Computed values

When scandium replacing carbon (Sc_{C}) in 3C-carborundum (F-43m) (charge +3, Sc relaxed off the site, like an interstitial beside a vacancy, no free-carrier scattering) is calculated with r2SCAN + T-matrix and Boltzmann transport (remark: this method missed its lab check on dopants that give free carriers; the defect's scattering is probably a little low; rough, as it's largely extrapolated to long waves; rough, as an atom is too loosely held to be harmonic), the lattice thermal conductivity at 300 K (1e21 defects/cm³) is 33.5 W/(m K).